Computed values

- rutile SnO₂, clean (110) surface, ordered monolayer of the thiol C7H8S (R-SH → RS* + H*, R = benzyl, H* on a surface anion), grafting density 2.33 molecules/nm², 1 per simulation cell: optB88-vdW on rev-vdW-DF2 geometries (remark: this kind of calculation missed its lab check; sensitive to the slab's thickness; such changes were mostly too negative) work function shift ΔΦ on coating (vacuum-level step, excluding band bending) -0.93 eV
- bare tetragonal SrTiO3(001), SrO-ended, ordered monolayer of the phosphonic acid C8H19O3P (R-PO(OH)2 → RPO3H* + H*, R = octyl, H* on a surface anion), grafting density 4.95 molecules/nm², 3 per simulation cell: r2SCAN+rVV10 on rev-vdW-DF2 geometries (remark: this kind of calculation missed its lab check; such changes were mostly too negative) work function shift ΔΦ on coating (vacuum-level step, excluding band bending) 1.92 eV
- bare Co(0001), ordered monolayer of the sulfonic acid C6H6O3S (R-SO3H → RSO3* + ½ H2, R = phenyl), 3.81 molecules per nm², 2 per cell: r2SCAN+rVV10 on rev-vdW-DF2 geometries (remark: this kind of calculation missed its lab check; such changes were mostly too negative) work function change upon coating -2.69 eV
- bare (10-10)-oriented GaN surface, ordered monolayer of the phosphonic acid C8H19O3P (R-PO(OH)2 → RPO3H* + H*, R = octyl, H* on a surface anion), grafting density 2.43 molecules/nm², 2 per simulation cell: BEEF-vdW on rev-vdW-DF2 geometries (remark: this kind of calculation missed its lab check; such changes were mostly too negative; protons moved, so the layer isn't quite the equation's product) work function shift ΔΦ on coating (vacuum-level step, excluding band bending) 0.88 eV
- bare hexagonal La₂O₃(0001), ordered monolayer of the amine C12H27N (R-NH2 → RNH2*, R = dodecyl), grafting density 3.74 molecules/nm², 2 per simulation cell: optB88-vdW on rev-vdW-DF2 geometries (remark: this kind of calculation missed its lab check; such changes were mostly too negative) work function shift ΔΦ on coating (vacuum-level step, excluding band bending) -1.14 eV
- adsorbate-free Cu(100) surface, ordered monolayer of the amine C6H7N (R-NH2 → RNH2*, R = phenyl), grafting density 5.26 molecules/nm², 2 per simulation cell: optB88-vdW on rev-vdW-DF2 geometries (remark: this kind of calculation missed its lab check; such changes were mostly too negative; noisy by about 0.05 eV; not every molecule is bonded to the surface) work function change upon coating -1.54 eV
- bare Nb(110), ordered monolayer of the carboxylic acid C7H6O2 (R-COOH → RCOO* + ½ H2, R = phenyl), 3.72 molecules per nm², 2 per cell: rev-vdW-DF2 (remark: this kind of calculation missed its lab check; such changes were mostly too negative; a carboxylate has bent over, and binds through its carbon too) work function change upon coating -1.13 eV
- clean Ta-terminated θ-TaN(0001), ordered monolayer of the amine C8H19N (R-NH2 → RNH2*, R = octyl), grafting density 3.84 molecules/nm², 2 per simulation cell: optB88-vdW on rev-vdW-DF2 geometries (remark: this kind of calculation missed its lab check; such changes were mostly too negative; noisy by about 0.05 eV) work function change upon coating -2.56 eV
- bare Rh(111), ordered monolayer of the phosphonic acid C4H11O3P (R-PO(OH)2 → RPO3H* + ½ H2, R = butyl), 3.22 molecules per nm², 1 per cell: BEEF-vdW on rev-vdW-DF2 geometries (remark: this kind of calculation missed its lab check; such changes were mostly too negative) work function change upon coating -1.18 eV
- bare CoSi2(111), ending in a Si-Co-Si trilayer, ordered monolayer of the thiol C18H38S (R-SH → RS* + ½ H2, R = octadecyl), grafting density 5.47 molecules/nm², 2 per simulation cell: rev-vdW-DF2 (remark: this kind of calculation missed its lab check; such changes were mostly too negative) work function change upon coating -2.04 eV
- adsorbate-free Pt(111) surface, ordered monolayer of the phosphonic acid C11H23O3P (R-PO(OH)2 → RPO3H* + ½ H2, R = undec-10-enyl), grafting density 3.75 molecules/nm², 1 per simulation cell: rev-vdW-DF2 (remark: this kind of calculation missed its lab check; such changes were mostly too negative) work function change upon coating -1.62 eV
- adsorbate-free Ag(111) surface, ordered monolayer of the phosphonic acid C6H7O3P (R-PO(OH)2 → RPO3H* + ½ H2, R = phenyl), grafting density 4.63 molecules/nm², 2 per simulation cell: BEEF-vdW on rev-vdW-DF2 geometries (remark: this kind of calculation missed its lab check; such changes were mostly too negative) work function change upon coating -0.59 eV
- adsorbate-free Ir(111) surface, ordered monolayer of the phosphonic acid C10H6F17O3P (R-PO(OH)2 → RPO3H* + ½ H2, R = 1H,1H,2H,2H-perfluorodecyl), grafting density 3.14 molecules/nm², 2 per simulation cell: r2SCAN+rVV10 on rev-vdW-DF2 geometries (remark: this kind of calculation missed its lab check; such changes were mostly too negative) work function change upon coating -0.28 eV
- adsorbate-free Ni(111) surface, ordered monolayer of the thiol C18H38S (R-SH → RS* + ½ H2, R = octadecyl), grafting density 3.85 molecules/nm², 1 per simulation cell: optB88-vdW on rev-vdW-DF2 geometries (remark: this kind of calculation missed its lab check; such changes were mostly too negative; noisy by about 0.05 eV) work function change upon coating -1.79 eV
- bare (100)-oriented TiC surface, ordered monolayer of the amine C4H11N (R-NH2 → RNH2*, R = butyl), grafting density 5.36 molecules/nm², 1 per simulation cell: rev-vdW-DF2 (remark: this kind of calculation missed its lab check; such changes were mostly too negative) work function change upon coating -2.59 eV
- rutile TiO₂, clean (110) surface, ordered monolayer of the thiol C11H24OS (R-SH → RS* + H*, R = 11-hydroxyundecyl, H* on a surface anion), grafting density 3.49 molecules/nm², 2 per simulation cell: rev-vdW-DF2 (remark: this kind of calculation missed its lab check; sensitive to the slab's thickness; such changes were mostly too negative; protons moved, so the layer isn't quite the equation's product) work function shift ΔΦ on coating (vacuum-level step, excluding band bending) -1.36 eV
- uncovered (10-10) surface of hexagonal wurtzite-type ZnO, ordered monolayer of the phosphonic acid C6H2F5O3P (R-PO(OH)2 → RPO3H* + H*, R = pentafluorophenyl, H* on a surface anion), grafting density 2.39 molecules/nm², 2 per simulation cell: BEEF-vdW on rev-vdW-DF2 geometries (remark: this kind of calculation missed its lab check; such changes were mostly too negative; protons moved, so the layer isn't quite the equation's product) work function shift ΔΦ on coating (vacuum-level step, excluding band bending) 1.07 eV
- bare (10-10)-oriented AlN surface, ordered monolayer of the phosphonic acid C11H25O4P (R-PO(OH)2 → RPO3H* + H*, R = 11-hydroxyundecyl, H* on a surface anion), grafting density 4.32 molecules/nm², 2 per simulation cell: optB88-vdW on rev-vdW-DF2 geometries (remark: this kind of calculation missed its lab check; such changes were mostly too negative; protons moved, so the layer isn't quite the equation's product; the molecules pull a cation off the surface, and may etch it) work function shift ΔΦ on coating (vacuum-level step, excluding band bending) -0.02 eV
- bare TiN(100), ordered monolayer of the thiol C8H18S (R-SH → RS* + ½ H2, R = octyl), 3.2 molecules per nm², 2 per cell: rev-vdW-DF2 (remark: this kind of calculation missed its lab check; such changes were mostly too negative) work function change upon coating 0.80 eV
- bare Ru(0001), ordered monolayer of the phosphonic acid C6H6F9O3P (R-PO(OH)2 → RPO3H* + ½ H2, R = 1H,1H,2H,2H-perfluorohexyl), 2.65 molecules per nm², 1 per cell: optB88-vdW on rev-vdW-DF2 geometries (remark: this kind of calculation missed its lab check; such changes were mostly too negative; noisy by about 0.05 eV) work function change upon coating -1.36 eV
- adsorbate-free W(110) surface, ordered monolayer of the sulfonic acid C18H38O3S (R-SO3H → RSO3* + ½ H2, R = octadecyl), grafting density 4.04 molecules/nm², 2 per simulation cell: rev-vdW-DF2 (remark: this kind of calculation missed its lab check; such changes were mostly too negative; its size may be too small, as electrons may leak into the layer) work function change upon coating -3.32 eV
- adsorbate-free Au(111) surface, ordered monolayer of the phosphonic acid C6H2F5O3P (R-PO(OH)2 → RPO3H* + ½ H2, R = pentafluorophenyl), grafting density 3.92 molecules/nm², 2 per simulation cell: r2SCAN+rVV10 on rev-vdW-DF2 geometries (remark: this kind of calculation missed its lab check; such changes were mostly too negative; without the herringbone reconstruction) work function change upon coating 0.68 eV
- bare α-Al2O3(1-102), ordered monolayer of the phosphonic acid C10H6F17O3P (R-PO(OH)2 → RPO3H* + H*, R = 1H,1H,2H,2H-perfluorodecyl, H* on a surface anion), 2.05 molecules per nm², 1 per cell: optB88-vdW on rev-vdW-DF2 geometries (remark: this kind of calculation missed its lab check; such changes were mostly too negative) work function shift ΔΦ on coating (vacuum-level step, excluding band bending) 0.61 eV
- adsorbate-free Ta(110) surface, ordered monolayer of the phosphonic acid C4H11O3P (R-PO(OH)2 → RPO3* + H2, R = butyl), grafting density 5.21 molecules/nm², 2 per simulation cell: optB88-vdW on rev-vdW-DF2 geometries (remark: this kind of calculation missed its lab check; such changes were mostly too negative; noisy by about 0.05 eV) work function change upon coating -2.87 eV